With r2SCAN+rVV10, we obtain for C14H18CuN4O14 (space group P-1, #2) an electrons per atom (filled shells, C 2p) of 2.6, a band centre from the valence band top (filled shells, C 2p) of -5.75 eV, an electrons per atom (filled shells, O 2p) of 4.6 and a band centre from the valence band top (filled shells, O 2p) of -4.28 eV.
Calculations on CaCuScSe3 (space group Cmcm, #63) with r2SCAN meta-GGA yield an electrons per atom (filled shells, Cu 3d) of 9.7, a band centre from the valence band top (filled shells, Cu 3d) of -2.30 eV, an electrons per atom (filled shells, Sc 3d) of 1.7, an electrons per atom (filled shells, Se 4p) of 5.0 and a band centre from the valence band top (filled shells, Se 4p) of -3.16 eV.
With r2SCAN+rVV10, we obtain for TlCrP2Se7 (space group C2, #5) an electrons per atom (filled shells, Se 4p) of 4.4 and a band centre from the valence band top (filled shells, Se 4p) of -2.48 eV.
Calculations on C13H13NOS (space group Pc, #7) with r2SCAN+rVV10 yield an electrons per atom (filled shells, C 2p) of 2.8, a band centre from the valence band top (filled shells, C 2p) of -4.99 eV, an electrons per atom (filled shells, H 1s) of 0.6, a band centre from the valence band top (filled shells, H 1s) of -6.27 eV, an electrons per atom (filled shells, O 2p) of 4.7 and a band centre from the valence band top (filled shells, O 2p) of -5.44 eV.
With r2SCAN meta-GGA, we obtain for TaNbMoMn (space group F-43m, #216) an electrons per atom (filled shells, Mn 3d) of 5.8 and a band centre from the Fermi level (filled shells, Mn 3d) of -1.69 eV.
Calculations on Rb2CaCl3F (space group Immm, #71) with r2SCAN+rVV10 yield an electrons per atom (filled shells, Rb 4p) of 6.0, a band centre from the valence band top (filled shells, Rb 4p) of -8.35 eV, an electrons per atom (filled shells, Cl 3p) of 5.8, a band centre from the valence band top (filled shells, Cl 3p) of -0.72 eV, an electrons per atom (filled shells, F 2p) of 5.8 and a band centre from the valence band top (filled shells, F 2p) of -1.88 eV.
Calculations on Mg2NiCuGa4 (space group Amm2) with r2SCAN meta-GGA yield an electrons per atom (filled shells, Ga 4p) of 2.6 and a band centre from the Fermi level (filled shells, Ga 4p) of -3.65 eV.
With r2SCAN meta-GGA, we obtain for LiMgPtSn (space group F-43m, #216) an electrons per atom (filled shells, Pt 5d) of 9.3, a band centre from the Fermi level (filled shells, Pt 5d) of -3.62 eV, an electrons per atom (filled shells, Sn 5s) of 1.5, a band centre from the Fermi level (filled shells, Sn 5s) of -8.16 eV, an electrons per atom (filled shells, Sn 5p) of 3.6 and a band centre from the Fermi level (filled shells, Sn 5p) of -3.35 eV.